Calculated properties

Formula, System, Functional, TS bond length of the new C-Hf bond [Å], Saddle-point distance R(Al···C) of the bond broken in the reaction [Å]
bare (-111) surface of monoclinic HfO₂, "reaction AlMe2* → AlMe* + Me* (further dissociation; following AlMe3 → AlMe2* + Me*; the grafted Al is bonded to two O of the surface), 1.31 nm² cell", r2SCAN+rVV10, 2.41, 2.48